Simulation summary

With DFT-r2SCAN, we obtain for B11 TiAg [P4/nmm] (+0.8% strain applied along the [110] axis) a mean transverse strain of -0.316 %.

With DFT-PBEsol, we obtain for triclinic Cd2Si3GeO10 [P-1] a static permittivity of 11.6.

Calculations on cubic Nb2CrMn [Fm-3m] (+1% strain applied along the [001] axis) with DFT (LDA) yield a density of states within about 0.2 eV of the Fermi level of 0.794 states/eV per atom, a mean Fermi velocity of 4.038 10⁵ m/s, an energy relative to the unstrained cell of 1.517 meV/atom and a uniaxial stress, positive in tension of 3.659 GPa.

Calculations on AgCuGa2SeSTe2 [P1] with HISS yield a calculated band gap of 1.79 eV.

With PBE0, we obtain for rhombohedral SrS [R3m] a calculated smallest direct gap of 4.798 eV. In the lab, SrS (NaCl type, Fm-3m) shows a smallest direct gap of 4.83 eV (single crystal, 2 K, direct gap at X point).

With DFT (LDA), we obtain for orthorhombic Pt5Tl [Cmmm] a density of states within about 0.2 eV of the Fermi level of 0.960 states/eV per atom.

With PET-MAD-S 1.6 (machine-learned potential), we obtain for tetragonal TiRuCN [I-4m2] a volume of 9.8 Å³ per atom.

Calculations on cubic LiTeF6 [Fm-3m] with DFT-HSE06 (remark: doubtful: it includes the strain energy of another functional's geometry) yield an energy of formation of -2.20 eV per atom.